First-principles data

Task: estimate the HSE06 on r²SCAN geometries result for a Zn atom (bonded to 4 O; 3.59 Å from the defect) at an O vacancy (charge 0; the missing O was bonded to 3 In and 1 Ga; nearest metals In at 1.9 Å, In at 2.0 Å, In at 2.5 Å, Ga at 2.5 Å and Ga at 2.9 Å) in amorphous form of InGaZnO₄ (remark: such values missed their lab check; a learned potential made the glass).
Answer: electric quadrupole interaction constant C_Q(⁶⁷Zn) 23.9 MHz